DFT results

Ta5Mo (P-3m1) / OFR2 / density of states within about 0.2 eV of the Fermi level 1.111 states/eV per atom
Sc6AsS5 (C2/m), (010) face, 5.5 Å film / hybrid DFT (HSE06) / density of states within about 0.2 eV of the Fermi level 0.348 states/eV per atom
MgLaPd2Al (P4/nmm), (100) face, 12.8 Å film / hybrid DFT (HSE06) / density of states within about 0.2 eV of the Fermi level 0.523 states/eV per atom
SrPt2Zn4 (P42/mnm), (100) face, 11.5 Å film / DFT (PBEsol) / density of states within about 0.2 eV of the Fermi level 0.332 states/eV per atom
YWC2 (Pnma), (110) surface, 5.8 Å film / DFT (PBEsol) / density of states within about 0.2 eV of the Fermi level 0.382 states/eV per atom
YHfP2 (R-3m) / DFT-LDA / density of states within about 0.2 eV of the Fermi level 0.365 states/eV per atom / mean Fermi velocity 6.631 10⁵ m/s
Zr2Zn3 (Fdd2) / DFT (PBEsol) / density of states within about 0.2 eV of the Fermi level 0.956 states/eV per atom / shear modulus (Hill average) 55.33 GPa / Young's modulus (Hill average) 143.2 GPa / Poisson's ratio (Hill average) 0.294 / longitudinal speed of sound in a polycrystal 5.094 km/s / transverse speed of sound in a polycrystal 2.752 km/s
Ni2Cu (I41/amd), (001) face, 10.5 Å film / HISS / density of states within about 0.2 eV of the Fermi level 0.208 states/eV per atom / largest spin moment on one atom 0.953 μB